{"formula": "La2Pt8Ge", "sg": "Amm2, no. 38", "xc": "DFT-r2SCAN", "NN Pt–Ge separation [Å]": 2.33, "nearest-neighbour Pt–Pt distance [Å]": 2.66, "NN La–Pt separation [Å]": 3.05}
{"formula": "Pt8In2Bi", "sg": "P4/mmm", "xc": "DFT-r2SCAN", "NN Pt–Bi separation [Å]": 2.80, "NN Pt–In separation [Å]": 2.83, "nearest-neighbour Pt–Pt distance [Å]": 2.83}
{"formula": "Hf6InSb2", "sg": "P-62m, no. 189", "xc": "DFT-r2SCAN", "NN Hf–In separation [Å]": 2.77, "NN Hf–Sb separation [Å]": 2.88}
{"formula": "Sc3Mg3CuGe2", "sg": "P-62m, no. 189", "xc": "DFT-r2SCAN", "NN Mg–Cu separation [Å]": 2.64, "NN Mg–Ge separation [Å]": 2.69, "NN Sc–Cu separation [Å]": 2.90}